DFT results

The reaction N-SiH2(NMe2)* + NH3 → N-SiH2(NH2)* + HNMe2 (co-reactant's ligand exchange; following N-H* + SiH2(NMe2)2 → N-SiH2(NMe2)* + HNMe2; the grafted Si is bonded to one NH of the surface) on β-Si$_3$N$_4$(0001) (NH$_2$: 6.0/nm², NH: 6.0/nm²) (in-plane supercell area of 1.50 nm²) was studied in r²SCAN+rVV10 (remark: charges from the smooth valence density), where its Bader charge on the reacting Si atom in the transition state equals 2.86 e and its Bader charge on the reacting H atom in the transition state equals 0.51 e.

Within r²SCAN+rVV10, the reaction O-Si(OEt)3* + H2O → O-Si(OH)(OEt)2* + EtOH (co-reactant's ligand exchange; following O-H* + Si(OEt)4 → O-Si(OEt)3* + EtOH; the grafted Si is bonded to one O of the surface) on hydroxylated α-Al2O3(0001), with 15.3 bridging OH per nm² (1.37 nm² cell) (remark: charges from the smooth valence density) is found to have a Bader charge on the reacting Si atom in the transition state of 3.23 e.